DFT results

According to ωB97M-V//r2SCAN+rVV10, SiH3 on H-terminated Si0.5Ge0.5(100)-(2×1), with one H per dimer atom (coverage 0.82 per nm², reacted: SiH4 (with H from the surface, unbound)) (remark: not checked against measurements; one random arrangement of the alloy; other products may be lower) has a reactive adsorption energy from the gas (negative if exothermic) of -1.15 eV. According to ωB97M-V//ωB97X-D3(BJ), the gas-phase dissociation SiF(NMe2)2⁺ → SiF(NMe2)⁺ + NMe2 (remark: not checked against measurements) has an E_diss at 0 K of 4.94 eV. According to RPBE, a single Mo adatom at an A step (with a square microfacet) of Cu(111) (remark: the same calculation in r2SCAN+rVV10 missed its lab check on barriers; the adatom is metastable, as it's lower once it enters or rearranges the surface) has an upper-terrace diffusion barrier (hopping) of 0.038 eV, a migration barrier along the step bottom, by hopping of 0.263 eV, an activation energy for hopping down over the step edge, starting at the upper edge of 0.586 eV, an Ehrlich-Schwoebel (ES) barrier, hopping mechanism, as descent saddle minus terrace saddle of 0.560 eV, an activation energy for step descent via the exchange mechanism, starting at the upper edge of 0.228 eV and an ES barrier for descent by exchange, E_saddle(step) − E_saddle(terrace) of 0.202 eV. According to HSE06 on r2SCAN geometries, an O atom (bonded to 3 In and 1 Zn; 3.57 Å from the defect) at an O vacancy (charge +2; the missing O was bonded to 3 In and 2 Zn; nearest metals In at 2.0 Å, In at 2.4 Å, Zn at 2.5 Å, Zn at 2.7 Å and In at 2.7 Å) in amorphous indium-zinc oxide (1:1 In:Zn) (remark: such values missed their lab check; a learned potential made the glass) has a ¹⁷O quadrupolar coupling constant C_Q of -2.13 MHz. According to r2SCAN on HSE06 geometries, N incorporated on the O sublattice in α-quartz germanium dioxide (charge 0, spin 1/2, about C1 symmetry, nucleus: O with 2 Ge at 1.74 to 1.75 Å, 3.29 Å from the atom with the most spin) has a ¹⁷O quadrupolar coupling constant CQ of -7.26 MHz and a Voronoi spin population of the atom of 0.007 electrons. According to a collision-limit estimate on r2SCAN-D4//PBE0-D3(BJ), the gas-phase reaction SnHI3 → SnI3 + H (remark: not checked against measurements) has a common logarithm of an upper bound on the high-pressure-limit rate constant in s⁻¹ at 200 °C of -10.4, a common logarithm of an upper bound on the high-pressure-limit rate constant in s⁻¹ at 300 °C of -5.7 and a common logarithm of an upper bound on the high-pressure-limit rate constant in s⁻¹ at 400 °C of -2.4. According to DFT (r2SCAN), interstitial Ta in monoclinic HfO2 (P21/c) (charge -1) has a QTAIM charge of a single O atom 2.1 Å away from the defect centre of -1.31 e, an average net Bader charge of 3 oxygen atoms at a distance of 2.2 Å from the defect centre of -1.33 e, an average net Bader charge of 2 oxygen atoms at a distance of 2.3 Å from the defect centre of -1.35 e, a Hf QTAIM charge (single atom, 2.6 Å from the defect centre, lower-valued of 2 site types there) of 2.24 e, a net Bader charge of one hafnium atom located 2.6 Å from the center of the defect, for the higher-valued of 2 kinds of site there of 2.32 e and a Hf QTAIM charge (single atom, 2.8 Å from the defect centre, lower-valued of 2 site types there) of 2.38 e. At the r2SCAN+rVV10 level, the reaction Zn(CH3)2(g) + H* → ZnCH3* + CH4(g) (exchange with a surface group; the molecule's C atom bonds to the surface group's H atom, and the rest of the molecule stays on the surface) at a surface P atom on H-passivated GaP(001) with a 2×2 reconstruction (one H atom per surface dimer, 1.18 nm² supercell) shows a ΔZPE‡ (transition state minus adsorbed state) of -0.07 eV, a change in the transition-state energy on including ZPE, versus separated reactants of -0.05 eV, a zero-point energy correction to the adsorption energy before reaction of 0.03 eV and a zero-point vibrational energy (ZPVE) correction to the reaction energy between separated reactants and separated products of 0.06 eV. At the LAK + Landauer transport level, Sn at the (10-12)[1-210] symmetric tilt grain boundary in hcp Ru (substituting for Ru, 1.46 solute atoms per nm²) (remark: the same calculation in r2SCAN missed its lab check on pure metals' clean boundaries; may not be converged) shows an impurity-induced excess boundary resistance (resistance × area) of 0.061 fΩ m², a RA of 0.611 fΩ m², an average reflection probability R of 51.6 % and a ballistic Landauer conductance per unit area of 0.8451 ×10¹⁵ S/m². At the HSE06 on r2SCAN geometries level, an O atom (bonded to 3 In and 1 Ga; 2.91 Å from the defect) (the lower in coupling of 2 such) at an O vacancy holding one H (charge +1; as H on metal; the missing O was bonded to 3 In and 1 Ga; nearest metals In at 2.0 Å, In at 2.2 Å, In at 2.3 Å, Ga at 2.9 Å and In at 3.7 Å) in amorphous In-Ga oxide (In:Ga = 3:1) (remark: such values missed their lab check; a learned potential made the glass) shows a ¹⁷O quadrupolar coupling constant C_Q of 2.73 MHz. According to hybrid DFT (HSE06), Cr in an interstitial position in orthorhombic Si2ON2 (disilicon dinitride oxide) (No. 36) (each chemical potential set to the energy per atom of the pure element) (remark: a lower state may be missing; a hybrid suits this metal reservoir poorly; not checked against measurements) has a formation energy (EF = Eg/2) of 2.18 eV, a favored charge state for the Fermi level at the gap center of 1 e, an energy of formation for net charge +2 with the electron chemical potential at the VBM of -3.26 eV, an energy of formation for net charge +1 with the electron chemical potential at the VBM of -1.12 eV, an energy of formation for net charge -1 with the electron chemical potential at the VBM of 9.21 eV and an energy of formation for net charge -3 with the electron chemical potential at the VBM of 21.60 eV. According to r2SCAN with a full core hole, an O atom (neighbours Zn at 2.00 Å (which has 4 O), In at 2.05 Å (6 O), In at 2.09 Å (5 O)) in amorphous InGaZnO_x (In/Ga/Zn molar ratio 2/1/2) (quenched structure 3, no defects, broadening of 1 eV, energy axis shifted so the ZnO peak matches experiment) (remark: not checked against measurements; a learned potential made the glass) has an absolute height of the 1st of 3 peaks in the oxygen K-edge absorption spectrum of 0.66 Mb, a X-ray absorption cross-section σ at the 2nd of 3 O K-edge peaks of 0.70 Mb and an oxygen K-edge X-ray absorption cross section at peak 3 of 3 of 0.78 Mb.